| Formula | Space group | Case | Theory | Result |
|---|---|---|---|---|
| PbSnO2 | P4mm | +1.2% biaxial strain in the (001) plane | rev-vdW-DF2 | lattice constant a 3.968 Å; lattice constant c 4.868 Å; density 7.755 g/cm³; mean distance to the nearest neighbour 2.271 Å; shortest distance from Pb to its first shell of neighbours 2.369 Å; longest distance from Pb to its first shell of neighbours 2.369 Å |
| Ta5Nb5Si6 | I-4 | +2.4% biaxial strain in the (001) plane | DFT (PBE) | lattice constant a 6.734 Å; lattice constant c 11.72 Å; density 9.607 g/cm³; mean distance to the nearest neighbour 2.605 Å; shortest distance from Nb to its first shell of neighbours 2.608 Å; longest distance from Nb to its first shell of neighbours 3.275 Å |
| Sn4SiGe3 | Pm | - | DFT (PBEsol) | lattice constant a 6.092 Å; lattice constant b 4.301 Å; lattice constant c 8.582 Å; density 5.323 g/cm³; mean distance to the nearest neighbour 2.526 Å; β of the conventional cell 90.03 ° |
| GdW2BSi | Cmcm | - | PBE+U | lattice constant a 3.904 Å; lattice constant b 11.41 Å; lattice constant c 7.735 Å |
| PtNi2 | P2/m | - | DFT (PBEsol) | lattice constant a 4.398 Å; lattice constant b 2.635 Å; lattice constant c 6.274 Å; density 14.28 g/cm³; mean distance to the nearest neighbour 2.518 Å; β of the conventional cell 92.09 ° |
| ordered Ga1.5Al0.5O3 | Cm | +0.75% uniaxial strain along [001] | DFT (PBE) | lattice constant a 12.26 Å; lattice constant b 3.040 Å; lattice constant c 5.882 Å; density 5.189 g/cm³; mean distance to the nearest neighbour 1.879 Å; shortest distance from O to its first shell of neighbours 1.857 Å |
| ordered Mg0.5Cd0.5SnO3 | Pmn2_1 | - | DFT (PBEsol) | lattice constant a 7.830 Å; lattice constant b 5.525 Å; lattice constant c 5.373 Å; density 6.717 g/cm³; mean distance to the nearest neighbour 2.085 Å |
| SnWO5 | Cm | at 2.5 GPa | r2SCAN meta-GGA | lattice constant a 12.46 Å; lattice constant b 7.127 Å; lattice constant c 7.106 Å; density 7.239 g/cm³; mean distance to the nearest neighbour 1.907 Å; shortest distance from W to its first shell of neighbours 1.798 Å |